Calculations on CsCl-type CaTe (at 1.5 gigapascals) with LDA (remark: doubtful: it includes the strain energy of another functional's geometry) yield a relative enthalpy ΔH (vs. NiAs-type) of 239.7 meV per atom.